Computed values

amorphous InGaZnO4 of low density (4.75 g/cm³), O atom (neighbours Ga at 1.82 Å (which has 4 O), In at 2.05 Å (4 O), Zn at 2.17 Å (4 O); 3.08 Å from the defect) at an O vacancy holding one H (charge +1; as H on metal; the missing O was bonded to 2 In and 1 Ga; nearest metals Ga at 1.7 Å, In at 2.1 Å, Zn at 3.3 Å, In at 3.4 Å and In at 3.6 Å) | LAK on r²SCAN geometries (remark: such values missed their lab check; a learned potential made the glass; includes a lasting rearrangement of the glass) | quadrupole coupling C_Q of ¹⁷O 4.00 MHz | field-gradient asymmetry η 0.57